Calculated properties

Within DFT-r2SCAN, PdNi [R-3m] is found to have a net magnetic moment of 0.55 μB per atom.